DFT results

Q: What does r2SCAN+rVV10 give for a surface Al atom (bonded to 3 N, and to Cl of the adsorbate; 0.1 Å above the adsorbate-free surface's top heavy atom) beside reacted SiCl4 (split into Cl3Si (on Al and N) and Cl (on Al)) on clean (10-10) surface of AlN (at a coverage of 1.08/nm²) (remark: other products may be lower)?
A: The shortest Al-N bond distance is 1.86 Å, the maximum Al–N bond length is 2.00 Å and the Al(surface)-Cl(adsorbate) bond distance is 2.14 Å.